GGA-PBEsol predicts that NbTi3O8 [P6_3mc] has a formation energy of -2.94 eV atom⁻¹.
GGA-PBE predicts that a sheet of InSbS3 has a formation energy of -0.39 eV atom⁻¹.
GGA-PBEsol predicts that HfZr2TaO8 [P-4m2] has a formation energy of -3.28 eV atom⁻¹.
TPSS gives Ti2MoN3 [P-3m1] (remark: doubtful: it includes the strain energy of another functional's geometry) a formation energy of -1.27 eV atom⁻¹.
PET-OMAD-S (machine-learned potential) gives Nb2MoGe2Si4 [Cm] a formation energy of -0.48 eV atom⁻¹.
LDA predicts that NbPtSe4 [P2/m] (remark: doubtful: it includes the strain energy of another functional's geometry) has a formation energy of -0.46 eV atom⁻¹.
SevenNet-l3i5 (machine-learned potential) predicts that Zr2Au3In3 [Amm2] has a formation energy of -0.33 eV atom⁻¹.
r²SCAN predicts that TiSi2O6 [C222] (remark: doubtful: it includes the strain energy of another functional's geometry) has a formation energy of -3.08 eV atom⁻¹.
r2SCAN+rVV10 predicts that Fe5Co4Ni [P4/mmm] (remark: doubtful: it includes the strain energy of another functional's geometry) has a formation energy of -0.16 eV atom⁻¹.
LAK predicts that D019 Ti3Ga [P6_3/mmc] (remark: doubtful: it includes the strain energy of another functional's geometry) has a formation energy of -0.29 eV atom⁻¹.
rev-vdW-DF2 predicts that V2ZrTi2N5 [Cm] (remark: doubtful: it includes the strain energy of another functional's geometry) has a formation energy of -1.59 eV atom⁻¹.
LDA predicts that Zr3Si3N8 [R-3m] (remark: doubtful: it includes the strain energy of another functional's geometry) has a formation energy of -1.37 eV atom⁻¹.